Simulation summary

Ag3PdF8 (space group R-3m); DFT-r2SCAN; net spin moment: 0.1 Bohr magnetons per atom